Relaxed structures from a DFT study of Ta(NMe2)5 adsorbed on bare Ti(0001)

They can include metastable forms and reference structures, such as a clean host or a free molecule. Learned potentials proposed many of the starting structures, and made any amorphous part.

A slab (C10H30N5TaTi64, net moment 2.2 μB), relaxed in vdW-DF2 with the first 32 atoms held:
110
Lattice="11.8977 0 0 -5.9488 10.3037 0 0 0 31.496" pbc="T T F"
Ti 0 1.717 5.08
Ti 2.975 1.717 5.08
Ti 5.949 1.717 5.08
Ti 8.924 1.717 5.08
Ti -1.487 4.294 5.08
Ti 1.487 4.294 5.08
Ti 4.461 4.294 5.08
Ti 7.436 4.294 5.08
Ti -2.975 6.869 5.08
Ti 0 6.869 5.08
Ti 2.975 6.869 5.08
Ti 5.949 6.869 5.08
Ti -4.461 9.445 5.08
Ti -1.487 9.445 5.08
Ti 1.487 9.445 5.08
Ti 4.461 9.445 5.08
Ti 1.487 0.859 7.43
Ti 4.461 0.859 7.43
Ti 7.436 0.859 7.43
Ti 10.41 0.859 7.43
Ti 0 3.435 7.43
Ti 2.975 3.435 7.43
Ti 5.949 3.435 7.43
Ti 8.924 3.435 7.43
Ti -1.487 6.011 7.43
Ti 1.487 6.011 7.43
Ti 4.461 6.011 7.43
Ti 7.436 6.011 7.43
Ti -2.975 8.586 7.43
Ti 0 8.586 7.43
Ti 2.975 8.586 7.43
Ti 5.949 8.586 7.43
Ti 4.478 4.276 9.739
Ti -1.506 4.301 9.833
Ti -2.996 6.779 9.812
Ti 2.931 6.882 9.797
Ti 1.603 9.432 9.835
Ti -4.609 9.514 9.834
Ti -1.36 9.51 9.789
Ti -0.025 1.75 9.873
Ti 5.822 1.69 9.855
Ti 8.838 1.771 9.873
Ti 1.488 4.36 9.854
Ti 7.403 4.372 9.938
Ti -0.039 6.879 9.863
Ti 6.075 6.921 9.906
Ti 4.526 9.312 9.916
Ti 2.965 1.528 9.993
H 1.437 2.511 11.068
Ti -2.946 8.668 11.825
Ti 4.499 5.955 11.897
Ti 7.288 0.806 11.998
Ti 3.084 3.447 11.989
Ti 5.877 3.368 11.975
Ti -1.52 6.067 12.048
Ti 0.011 8.678 12.018
Ti 10.309 0.79 12.072
Ti 0.02 3.534 12.118
Ti 9.015 3.459 12.11
Ti 1.526 6.052 12.064
Ti 3.03 8.513 12.077
Ti 1.232 0.727 12.357
Ti 7.545 6.159 12.422
Ti 6.135 8.4 12.532
Ti 4.3 0.653 12.67
C -0.207 1.87 13.526
N 10.423 2.533 13.479
H -5.04 9.71 13.791
H 0.138 1.691 14.546
H 8.296 5.674 14.487
N 6.816 7.232 14.51
H -0.538 7.481 14.546
H 6.589 5.096 14.614
H 8.848 3.328 14.69
Ta -3.407 8.987 14.659
N 4.093 0.45 14.813
C 9.814 2.821 14.815
H 4.961 8.278 14.819
C 7.298 5.887 14.917
H 2.589 1.984 14.958
H 4.847 6.526 15.018
H 4.255 2.585 15.057
H -0.057 9.622 15.089
C 5.494 7.396 15.189
C 3.585 1.763 15.342
H 6.062 1.04 15.433
H 9.629 1.889 15.356
H -1.424 3.466 15.405
C 5.385 0.179 15.518
H -0.965 6.024 15.451
C -0.918 7.125 15.502
H 5.494 10.185 15.542
N -2.237 7.704 15.803
H 7.427 5.802 15.999
H -0.183 7.383 16.281
H 5.63 7.526 16.271
N -4.427 9.887 16.268
H 3.532 1.75 16.436
C -5.828 10.298 16.454
H -0.731 10.291 16.588
H 0.064 1.05 16.77
C -2.654 7.187 17.126
H -2.59 6.089 17.155
H 5.583 9.708 17.247
H -3.674 7.478 17.367
H -2.675 9.893 17.493
C -3.735 10.13 17.554
H 2.112 0.876 17.861
H -1.989 7.564 17.916
H -4.176 9.521 18.358
